Formula & Symmetry & Functional & Volumetric mass density [g cm⁻³] & Mean NN distance [Å] & Lattice parameter a [Å] & Lattice parameter c [Å] & Average bond length from W to its 5 closest atoms [Å] & Average bond length from Mo to its 5 closest atoms [Å] \\
\hline
Hf₃Mo₂WN₆ & No. 155 & DFT (r2SCAN) & 10.93 & 2.076 & 6.284 & 13.26 & 2.083 & 2.171 \\